First-principles data

O adsorbed on the Ru(101̄5) surface with 1.8 preadsorbed EtCp ligands per nm², slab area 1.69 × 10⁻¹⁴ cm² per cell | rev-vdW-DF2 (remark: this method missed its lab check on clean surfaces) | formation energy w.r.t. H₂O(g) + H₂(g) -1.00 eV
substitutional N at the O site in low-density amorphous InGaZnO₄ (ρ = 5.53 g/cm³), EF at CBM, vs. ½N₂ and ½O₂, original O-site coordination: 1 Ga (1.87 Å) + 3 In (2.11, 2.24, 2.42 Å) | HISS (remark: a learned potential made the glass; not checked against measurements, and a related check on crystals missed; one site in one model; includes a lasting rearrangement of the glass) | formation energy of the defect in the +1 charge state 5.84 eV
atomic hydrogen adsorbed on rhodium (111) with hydrogen preadsorbed at 7.6 atoms/nm², slab area 1.57 × 10⁻¹⁴ cm² per cell | r2SCAN+rVV10//rev-vdW-DF2 (remark: the same calculation in rev-vdW-DF2 missed its lab check on clean surfaces; the slab's lower magnetic state isn't used) | formation energy with H₂(g) as the reference state -0.62 eV
cyclic adsorbate cyclo[C(CHCH₃)CHCHCHCHCH] on a Mo(111) slab | r2SCAN+rVV10//rev-vdW-DF2 (remark: the same calculation in rev-vdW-DF2 missed its lab check) | formation energy w.r.t. CH₄(g) + H₂(g) 6.26 eV